DFT results

Task: estimate the r2SCAN with a full core hole result for an O atom (neighbours Zn at 1.89 Å (which has 3 O), Zn at 1.91 Å (3 O), Zn at 1.95 Å (4 O), Zn at 2.13 Å (4 O); 2.73 Å from the defect) at an O vacancy (charge +2; the missing O was bonded to 1 Ga and 2 Zn; nearest metals Ga at 2.3 Å, Zn at 2.4 Å, Zn at 2.9 Å, Ga at 2.9 Å and Ga at 3.1 Å) in a-Ga-Zn-O (cation ratio Ga:Zn = 1:1) (remark: such values missed their lab check; a learned potential made the glass).
Answer: shift of the onset of the O K-edge absorption (relative to the same atom without the defect) -0.09 eV and shift of the centroid of the O K-edge absorption (relative to the same atom without the defect) -0.06 eV

Task: estimate the RPBE//rev-vdW-DF2 result for the elementary step *NH → *H + *N on the Al/Ru-terminated (110) surface of RuAl.
Answer: activation barrier from the adsorbed reactant 1.24 eV

Q: What does r2SCAN on r2SCAN+rVV10 geometries give for one Cl2 molecule in amorphous TiSi<sub>2</sub>O<sub>6</sub> network (at one cell's bottleneck, in a ring of 2 Ti, 4 Si and 6 O atoms, centred 2.27 Å from the nearest atom of the undisturbed glass, closest contact Cl to O 2.69 Å) (remark: not checked against measurements; a learned potential made the glass; bonds of the glass change; for the intact gas, which may also react with the glass)?
A: The barrier to permeation (highest point of the easiest path through the glass, relative to the free gas) is 1.91 eV and the barrier to diffusion (highest point of the easiest path through the glass, relative to the lowest site) is 2.11 eV.

Task: estimate the LAK on r2SCAN geometries result for a Ga atom (bonded to 4 O; 3.60 Å from the defect) at an O vacancy holding one H (charge +1; as H on metal; the missing O was bonded to 1 In and 2 Ga; nearest metals Ga at 1.6 Å, Ga at 2.8 Å, In at 2.8 Å, In at 2.9 Å and Zn at 3.2 Å) in amorphous In-Ga-Zn-O (In:Ga:Zn = 1:2:1) (remark: such values missed their lab check; a learned potential made the glass).
Answer: quadrupole coupling C_Q of ⁷¹Ga 31.8 MHz

Task: estimate the HSE06 result for S on N's site next to a vacancy of Ga in wurtzite GaN (P63mc) (in its lowest form at each charge) (remark: the spin is unsure; not checked against measurements).
Answer: change in formation energy at a hydrostatic volume change of -1.5% (charge +1, Fermi level at the valence band top) 189 meV, change in formation energy at a hydrostatic volume change of +1.5% (charge +1, Fermi level at the valence band top) -200 meV, change in formation energy at -2% biaxial strain in the (001) plane (charge +1, Fermi level at the valence band top) 525 meV, change in formation energy at +2% biaxial strain in the (001) plane (charge +1, Fermi level at the valence band top) -501 meV, change in formation energy at -1% strain under uniaxial stress along [100] in the most favourable orientation (charge +1, Fermi level at the valence band top) 131 meV and change in formation energy at +1% strain under uniaxial stress along [100] in the most favourable orientation (charge +1, Fermi level at the valence band top) -69 meV

Q: What does r2SCAN give for antimony at the ruthenium position (SbRu) in RuTi (Pm-3m, no. 221) (rich limits set by the pure elements or spontaneous vacancies, ignoring other compounds) (remark: not checked against measurements)?
A: The solution energy (Ru-rich, Sb from bulk Sb) is 2.42 eV and the solution energy (Ti-rich, Sb from bulk Sb) is 0.73 eV.

Task: estimate the DD-PBE0 on HSE06 geometries result for F on O's site next to La on Zr's site in ZrSiO4 (I41/amd) (charge +1, spin 1/2, about C1 symmetry, nucleus: O with 1 Si at 1.65 Å and 1 Zr at 2.11 Å, with the most spin) (remark: the defect's images may have set the spin's place).
Answer: isotropic ¹⁷O hyperfine coupling a -58.5 MHz, axial ¹⁷O hyperfine coupling b (A∥ = a + 2b) -90.7 MHz, quadrupole coupling eQVzz/h of ¹⁷O -9.25 MHz and net spin on the atom (in its Voronoi cell) 0.556 electrons

Q: What does HSE06 give for rhodium at the boron position (RhB) in zinc-blende BP (F-43m, no. 216) (with the pure elements as reservoirs) (remark: not converged with the cell's size; a hybrid suits this metal reservoir poorly; not checked against measurements)?
A: The formation energy with Fermi level in mid gap is 2.68 eV, the most stable charge with Fermi level in mid gap is 0.00 e, the formation energy with Fermi level at valence band top (charge +2) is 1.64 eV, the formation energy with Fermi level at valence band top (charge +1) is 1.87 eV, the formation energy with Fermi level at valence band top (charge 0) is 2.68 eV and the formation energy with Fermi level at valence band top (charge -1) is 4.46 eV.